ZnCoRh₂Sc₄ in #166, La substitutional on Sc (LaSc) (next to 1 Co, 4 Rh, 6 Sc and 3 Zn), 1 out of 16 / r2SCAN+SOC / mean density of states in a window of roughly ±0.4 eV centred on EF 0.519 states/eV per atom
MgZr2Al in P4/mmm, neutral Ar interstitial, 36-atom cell / HSE12s / mean density of states in a window of roughly ±0.4 eV centred on EF 0.630 states/eV per atom
AlMoHf₆ in #12, neutral Al-on-Hf antisite (AlHf) (12-fold site), 32-site supercell / r2SCAN / mean density of states in a window of roughly ±0.4 eV centred on EF 0.826 states/eV per atom
CuNb₃ in #223 / rVV10 / mean density of states in a window of roughly ±0.4 eV centred on EF 1.199 states/eV per atom
NiCoAs in #62 / HSE06 / mean density of states in a window of roughly ±0.4 eV centred on EF 0.273 states/eV per atom
Ti₄ZrSe₁₀ in #164 / r2SCAN / mean density of states in a window of roughly ±0.4 eV centred on EF 0.289 states/eV per atom
ZrRh3Ge2 in P63/mmc / mBEEF / mean density of states in a window of roughly ±0.4 eV centred on EF 0.311 states/eV per atom
Hf₂Si in #140, Mg substitutional on Si (MgSi), 1 out of 8 / r2SCAN+D3(BJ)-ATM / mean density of states in a window of roughly ±0.4 eV centred on EF 0.511 states/eV per atom
Al₃Fe₂Si in #227, Sb substitutional on Fe (SbFe), 1 out of 8 / r2SCAN (remark: doubtful: the average over energy may be far from the value at the Fermi level itself, and can even change the other way) / mean density of states in a window of roughly ±0.4 eV centred on EF 0.430 states/eV per atom
Sn₂AuPd₃Sb₆ in #148 / PBEsol / mean density of states in a window of roughly ±0.4 eV centred on EF 0.442 states/eV per atom
Hf₇C₃ in #166 / PBEsol / mean density of states in a window of roughly ±0.4 eV centred on EF 0.592 states/eV per atom
cubic Laves phase Cr₂Nb, Ru substitutional on Cr (RuCr), 1 out of 16 / OFR2 / mean density of states in a window of roughly ±0.4 eV centred on EF 1.169 states/eV per atom
MoP2 in Cmc21, As substituting for P (5-fold site), 12.5% As / PBEsol / mean density of states in a window of roughly ±0.4 eV centred on EF 0.185 states/eV per atom
Pt₂YGe₂ in #129, neutral interstitial C (Cᵢ), 30-site supercell / PBEsol / mean density of states in a window of roughly ±0.4 eV centred on EF 0.446 states/eV per atom
Pd₃IrSc₄ in #123 / r2SCAN+SOC / mean density of states in a window of roughly ±0.4 eV centred on EF 0.597 states/eV per atom
Au4In3Sn2Sb in P3m1, neutral In vacancy (site 1 of 3), 30-atom cell / MS-B86bl / mean density of states in a window of roughly ±0.4 eV centred on EF 0.389 states/eV per atom
Pt₈Sb in #139, neutral Pt vacancy (VPt) (next to 10 Pt and 2 Sb), 27-site supercell / r2SCAN+rVV10+SOC / mean density of states in a window of roughly ±0.4 eV centred on EF 0.856 states/eV per atom
Mg4Rh7As6 in Im-3m, neutral As vacancy, 34-atom cell / LDA / mean density of states in a window of roughly ±0.4 eV centred on EF 0.368 states/eV per atom
AuRhFe₂ in #123, Ag substitutional on Au (AgAu), 1 out of 8 / vdW-DF2 / mean density of states in a window of roughly ±0.4 eV centred on EF 0.916 states/eV per atom / spin polarisation near the Fermi level -35.63 % / M_tot per cell 51.46 Bohr magnetons / max. atomic spin moment ms 2.792 Bohr magnetons
Mg3Ir2CdSi2 in Cm / PBEsol / mean density of states in a window of roughly ±0.4 eV centred on EF 0.222 states/eV per atom
MoHf₃S₄Te₂Se₂ in #8 / MS1 / mean density of states in a window of roughly ±0.4 eV centred on EF 0.475 states/eV per atom
Y5AuSe4 in I4/m, Zr substituting for Y (next to 2 Au and 4 Se), 1 in 20 / r2SCAN / mean density of states in a window of roughly ±0.4 eV centred on EF 0.388 states/eV per atom
BAl₄PSb₄ in #8 / LDA / mean density of states in a window of roughly ±0.4 eV centred on EF 0.044 states/eV per atom
Pd in Fm-3m / LDA / mean density of states in a window of roughly ±0.4 eV centred on EF 1.798 states/eV per atom